Simulation summary

MACE-MPA-0+D3(BJ) (machine-learned potential) predicts that AlGa$_2$In$_3$Sb$_6$ (Cm) (remark: without LO-TO splitting) has an ω$_{max}$(Γ) of 302 cm-1.